Task: estimate the DD-RSH-CAM result for an Au dopant on a Sb site in stibnite diantimony trisulfide (Pnma, No. 62) (at the 4c position, 6 × S at ⟨d⟩ = 2.84 Å).
Answer: Au–S nearest-neighbour bond length for charge +2 2.37 Å, off-center displacement of Au (charge state +2) 1.01 Å, Au–S nearest-neighbour bond length for charge 0 2.37 Å, off-center displacement of Au (charge state 0) 0.90 Å, Au–S nearest-neighbour bond length for charge -1 2.44 Å and off-center displacement of Au (charge state -1) 0.89 Å